Task: estimate the DFT (r2SCAN) result for FeCo3Ni3 (space group #176).
Answer: formation energy -0.05 eV/atom

Q: What does AFQMC on cohesion (with the RPA's size correction) give for AgAl3As2Te2 (space group P-4m2)?
A: The cohesive energy by AFQMC is 3.548 eV per atom and the share of the cohesive energy that comes from correlation is 43 %.

Q: What does DFT (r2SCAN) give for a (1 0 1)-oriented surface of MoZnAl2 (space group #139)?
A: The surface energy is 2.14 J/m2.

Task: estimate the DFT (r2SCAN) result for hexagonal perovskite Ba3Cr2WO9.
Answer: density 7.10 g/cm³, energy above competing phases -51 meV/atom and cohesive energy 5.96 eV/atom

Q: What does DFT (r2SCAN) give for arsenopyrite-type RuSbTe (space group P21/c)?
A: The formation energy is -0.36 eV/atom.

Task: estimate the DFT (r2SCAN) result for a (11-23)-oriented surface of AgAsO3 (space group #148).
Answer: surface energy 0.53 J/m2

Q: What does DFT (r2SCAN) give for Hf2Zr2O (space group #147)?
A: The volume is 18.6 Å³/atom.

Task: estimate the DFT (r2SCAN) result for tI32-BaGe3.
Answer: volume 24.6 Å³/atom

Q: What does DFT (r2SCAN) give for KIrSe2 (space group P-3m1)?
A: The density is 6.97 g/cm³, the energy above competing phases is -17 meV/atom and the cohesive energy is 4.03 eV/atom.

Q: What does DFT (r2SCAN) give for Tb2Cr2C3 (space group C2/m)?
A: The formation energy is -0.35 eV/atom.

Q: What does hybrid DFT (HSE06) give for ZnMnO3 (space group R-3)?
A: The magnetic moment is 0.60 μB/atom.

Q: What does DFT (r2SCAN) give for a (-1 1 1)-oriented surface of Mn5Ge (space group #2)?
A: The surface energy is 1.27 J/m2.